Computed values

When cobalt at an interstitial site in ordered In0.5Al0.5P (space group P-4m2) is calculated with r2SCAN, the distance from the Co atom to its nearest neighbour, P (charge +2) is 2.35 Å, the distance from the Co atom to its nearest neighbour, P (charge +1) is 2.31 Å and the distance from the Co atom to its nearest neighbour, P (charge 0) is 2.26 Å.
We ran rev-vdW-DF2 on Al(N(CH3)2)2* → Al(N(CH3)2)* + N(CH3)2* on Al-terminated NiAl(100) and found that its Al-N distance in the transition state (breaking bond) is 2.85 Å, its magnitude of the transition state's imaginary frequency (rigid slab) is 155 cm-1, its net Bader charge on the adsorbate in the transition state is -1.27 e and its zero-point correction to the forward barrier is -0.08 eV.
When C on N's site next to a vacancy of N in wurtzite AlN (space group P63mc) (charge 0, Cs symmetry) is calculated with RPBE at r²SCAN's lattice, the mean distance from C to 3 Al neighbours (for the defect's C) is 1.886 Å.
When cyclo[CCCH2CH2CH(O)CCHCH]* → CHCHCCH(O)CH2CH2CC* on Ir(100) is calculated with RPBE//rev-vdW-DF2, the activation barrier from the adsorbed reactant is 0.79 eV.
We ran r²SCAN+rVV10 on a free-standing (111) slab of polar orthorhombic (Pca21) Hf0.5Zr0.5O2 with 5 cation layers (c-axis polar, Hf and Zr planes alternating, in-plane biaxial strain of -1.5%, 1 × (OH⁻ on +P, H⁺ on −P) per 44 Å² cell) (remark: not checked against measurements; the bare film is only metastable) and found that its energy change from the bare film (per pair of charges put on the faces, taking up H2O, negative if favorable) is -2.629 eV.
When Al(CH3)2Cl adsorbed on Al/Sc-terminated Al3Sc(111) precovered with 2.5 acac per nm² (2.03 nm² cell, acac: acetylacetonate) is calculated with optB88-vdW//rev-vdW-DF2 (remark: the same calculation in rev-vdW-DF2 missed its lab check on clean surfaces), the adsorption energy (negative if bound) is -1.48 eV.
When the hydrogen–hafnium complex (H_i–Hf_Al) in α-Al2O3 (space group R-3c) (μ_tot(q = +2) = 0 μB, μ_tot(q = +1) = 1 μB, q = +1 in a metastable atomic configuration) is calculated with HSE06 (remark: one charge is never the lowest (negative U); the pair isn't bound at some charges; such values missed their lab check), the relaxation energy (charge +2, from the geometry of charge +1) is 1.13 eV, the Huang Rhys factor (charge +2, from the geometry of charge +1) is 15, the effective phonon energy (charge +2, along the +2/+1 configuration coordinate) is 66 meV, the relaxation energy (charge +1, from the geometry of charge +2) is 1.13 eV, the Huang Rhys factor (charge +1, from the geometry of charge +2) is 15 and the effective phonon energy (charge +1, along the +2/+1 configuration coordinate) is 64 meV.
When the reaction H2* + Cl* → HCl* + H* on Si-terminated CoSi2(111) precovered with 9.9 Cl per nm² (simulation cell of 1.12 nm² in the surface plane) is calculated with harmonic transition-state theory on optB88-vdW//rev-vdW-DF2 (remark: the same calculation in rev-vdW-DF2 missed its lab check on clean surfaces' barriers; the surface itself rearranges; the layer rearranges into a lower form than its reference; the layer has a lower arrangement that the search missed; the barrier may be too high, as the path starts above the reactants' lowest state; may include a further rebuilding of the surface), the log10 of the forward rate constant in s⁻¹ (200 °C, per site at unit coverages) is -16.8, the log10 of the forward rate constant in s⁻¹ (300 °C, per site at unit coverages) is -12.1, the log10 of the forward rate constant in s⁻¹ (400 °C, per site at unit coverages) is -8.8 and the log10 of the backward rate constant in s⁻¹ (300 °C, per site at unit coverages) is -11.4.
We ran LAK on r²SCAN geometries on an O atom (of a hydroxyl; neighbours Zn at 2.12 Å (which has 4 O), In at 2.17 Å (6 O), In at 2.30 Å (6 O); H at 0.979 Å; 0.98 Å from the defect) at interstitial H (charge -1; as a hydroxyl; nearest metals Zn at 2.5 Å, In at 2.5 Å, Zn at 2.5 Å, In at 2.9 Å and Zn at 3.1 Å) in amorphous indium zinc oxide with an atomic In:Zn ratio of 2:1 (remark: such values missed their lab check; a learned potential made the glass; it may ionize in a larger cell; metals trap two of the electrons, and in HSE06 such forms are almost never as stable as charge +1) and found that its quadrupole coupling C_Q of ¹⁷O is -5.61 MHz and its field-gradient asymmetry η is 0.60.
We ran r²SCAN on r²SCAN+rVV10 geometries on an N atom (in C7H11HfN; bonded to 2 C and Hf; accepting 2 H bonds from O) of the adsorbed product of the step O-H* + O-Hf(C5H5)(NMe2)2* → (O)2Hf(C5H5)(NMe2)* + HNMe2 (earlier: HfCp(NMe2)3 binds at O-H and loses NMe2 as HNMe2) on (0001)-oriented hexagonal La2O3 with a hydroxylated surface carrying 10.0 OH sites per nm² (surface coverage 0.83 nm⁻²) (remark: one of several forms of this termination; the surface is metastable, as it has a lower form; the product may have lower forms; a little less sure, as it converged slowly) and found that its Bader charge of N (with the core hole, counting its charge) is -1.22 e and its adsorbate's gain of Bader electrons with the core hole (which overstates the charge transfer) is 0.20.
We ran r²SCAN+rVV10 on the etch reaction ZrF4(s) + 3 CH3COOH(g) → ZrF(CH3COO)3(g) + 3 HF(g) of ZrF4 (bulk) (space group C2/c) and found that its overall reaction energy per atom removed is 2.80 eV.
When iridium substituting for germanium in rutile GeO2 (charge +1, spin 1, about D2h symmetry, nucleus: Ge with 6 O at 1.87 to 1.95 Å, 3.47 Å from the atom with the most spin, mean of 4 alike) is calculated with HSE06 (remark: the isotropic part lacks core polarization), the isotropic ⁷³Ge hyperfine coupling a is 0.93 MHz and the axial ⁷³Ge hyperfine coupling b (A∥ = a + 2b) is -0.03 MHz.
When the reaction Hf* + 4 Cl* + 3 Hacnac(g) → Hf vacancy + HfCl(acnac)3(g) + 3 HCl(g) (acnac = 4-iminopent-2-en-2-olate) at a top Hf atom (originally bonded to 4 O and 3 Cl) on chlorinated m-HfO2(-111) with 9.2 Cl/nm² (lateral cell area of 1.31 nm²) is calculated with RPBE//r²SCAN+rVV10 (remark: r2SCAN+rVV10 missed its lab check on which materials etch; includes the strain of a crowded layer; may include a rearrangement of the surface), the overall reaction energy per atom removed is -1.64 eV.
We ran transition-state theory on rev-vdW-DF2//r²SCAN+rVV10 on the reaction O-H* + SnEt4 → O-SnEt3* + C2H6 (first ligand exchange) on hydroxylated rutile SnO2 (110) surface with terminal and bridging OH densities of 4.7 and 4.7 nm⁻² respectively (1.29 nm² slab cell) (remark: r2SCAN+rVV10 missed its lab check on barriers; other bonds change too; sensitive to the slab's thickness) and found that its log10 of the rate constant of crossing the barrier in s⁻¹ (from the adsorbed state, 100 °C) is 0.4, its log10 of the rate constant of crossing the barrier in s⁻¹ (from the adsorbed state, 200 °C) is 3.0, its log10 of the rate constant of crossing the barrier in s⁻¹ (from the adsorbed state, 300 °C) is 4.7 and its log10 of the rate constant of crossing the barrier in s⁻¹ (from the adsorbed state, 400 °C) is 5.9.
When the reaction Fe* + Hhfac(g) → Fe(hfac)* + H* (on O) at a top Fe atom (originally bonded to 5 O) on clean α-Fe2O3(01-12) (lateral cell area of 1.35 nm²) is calculated with RPBE//r²SCAN+rVV10 (remark: not checked against measurements), the reaction energy of the ligand's uptake is -0.39 eV.
When the metal atom (of those within 4 Å) whose 1s level changes most at interstitial H (charge +1) in amorphous indium gallium oxide with an atomic In:Ga ratio of 1:2 is calculated with r²SCAN ΔSCF (remark: not checked against measurements; a learned potential made the glass; some sites aren't minima in HSE06; some sites include a lasting rearrangement of the glass), the scatter (1σ) of the core-level In 3d binding-energy shift (over 11 sites where that is In) is 0.27 eV.
We ran r2SCAN on an O atom (bonded to 3 Ga; 2.60 Å from the defect) at an O vacancy with one H 3.0 Å away (charge -1; as H on metal; the missing O was bonded to 2 Ga and 2 Zn; the metals nearest to the vacant site are Ga at 1.1 Å, Ga at 1.7 Å, Zn at 2.5 Å, Ga at 3.2 Å and Zn at 3.4 Å) in amorphous Ga-Zn oxide (Ga:Zn = 2:1) (remark: such values missed their lab check; a learned potential made the glass; metals trap two of the electrons; includes a lasting rearrangement of the glass) and found that its quadrupole coupling C_Q of ¹⁷O is 5.38 MHz and its field-gradient asymmetry η is 0.43.
When the aqueous cleavage of the Mo-O bond of MoO2(OH)-OMoO2OH (a cluster model of MoO3) by acid hydrolysis with H3O⁺ (4 further explicit waters, etchant at 1 mol/L, hydrolysis) is calculated with ωB97M-V/SMD//B3LYP-D4 (remark: this method missed its lab check; the metal has fewer neighbors than in many solids, so may react far more easily than its film; the metal may hold too few waters; ωB97M-V's barriers on metals are below measured ones; forms with a further bridge, which can be much lower, were left out), the gas-phase electronic part of the Gibbs energy barrier at 25 °C is -4.8 kJ/mol, the continuum solvation part of the Gibbs energy barrier at 25 °C is -31.5 kJ/mol, the zero-point part of the Gibbs energy barrier at 25 °C is 15.7 kJ/mol, the thermal enthalpy part of the Gibbs energy barrier at 25 °C is -3.8 kJ/mol and the entropic (-TΔS) part of the Gibbs energy barrier at 25 °C is 67.2 kJ/mol.
We ran RPBE//rev-vdW-DF2 on atomically adsorbed nickel on Cl-covered NiSi2(111) (Si-terminated, initial Cl coverage 5.2 per nm²) (simulation cell of 1.15 nm² in the surface plane) (remark: the same calculation in rev-vdW-DF2 missed its lab check on clean surfaces) and found that its formation energy (against Ni(s)) is -0.60 eV and its change in adsorption energy from the clean surface (positive if weaker) is -0.20 eV.
We ran PBEsol ΔSCF on r²SCAN+rVV10 geometries on a C atom (in a molecule with no bond to the surface; bonded to 3 H and C; one of 2 alike) of intact adsorbed HNEt2 on (101) surface of α-cristobalite SiO2 with a single-silanol density of 4.9 nm⁻² (surface coverage 0.61 nm⁻²) (remark: not checked against measurements; at best metastable, as a reacted form is lower) and found that its core-level C 1s binding-energy shift (relative to C bonded to 3 H and C in gaseous HNEt2) is -0.09 eV.
When an O atom (bonded to 1 Ga and 3 Zn; 3.58 Å from the defect) at an O vacancy (charge +2; the missing O was bonded to 1 Ga and 2 Zn; nearest metals Zn at 2.0 Å, Ga at 2.0 Å, Zn at 2.2 Å, Ga at 3.2 Å and Zn at 3.2 Å) in amorphous gallium zinc oxide with an atomic Ga:Zn ratio of 1:2 is calculated with LAK on r²SCAN geometries (remark: such values missed their lab check; a learned potential made the glass; includes a lasting rearrangement of the glass), the quadrupole coupling C_Q of ¹⁷O is 2.90 MHz.
We ran PBEsol on the (223) surface of TiN (space group Fm-3m) (unreconstructed, vicinal to Ti-ended (111), second lowest-energy edge termination in PBEsol at midway chemical potentials, whose least coordinated atom is Ti with 3 neighbours, with 0.33 more N atoms per period than the crystal and its terraces would have) (remark: not checked against measurements) and found that its work function is 4.23 eV. Experiment gives TiN (Fm-3m) a work function of 3.74 eV.
When the hydrogen–vacancy complex (H_i–Vac_As) in zinc-blende GaAs (spin moment 0 μB at q = 0, 1 μB at q = -1, metastable structure at q = 0 and -1) is calculated with DD-r²SCAN + one-dimensional multiphonon theory with HSE06 coupling (remark: one charge is never the lowest (negative U); such values missed their lab check badly, and real capture can be far faster), the direct multiphonon capture cross-section at 300 K (electron capture at charge 0) is 7e-16 cm².
We ran HSE06 on r²SCAN geometries on a Zn atom (neighbours O at 1.97, 2.02 and 2.10 Å; H at 1.68 Å; nearest metal Ga at 3.01 Å; 1.68 Å from the defect) at interstitial H (charge -1; as H on metal; nearest metals Zn at 1.7 Å, Ga at 1.9 Å, Ga at 2.8 Å, In at 2.8 Å and Zn at 2.9 Å) in amorphous oxide with a metal composition of In:Ga:Zn = 1:3:6 (remark: such values missed their lab check; a learned potential made the glass; usually not the lowest form at this charge) and found that its quadrupole coupling C_Q of ⁶⁷Zn is 21.2 MHz and its field-gradient asymmetry η is 0.80.